{"compound": "SrNa6F8", "space_group": "#148", "method": "mTASK", "calculated lowest direct bandgap [eV]": 10.70}
{"compound": "MgCdZn2TeSe3", "space_group": "#8", "system": "applied [010]–[001] shear of +1.5%", "method": "HSE", "calculated lowest direct bandgap [eV]": 2.159}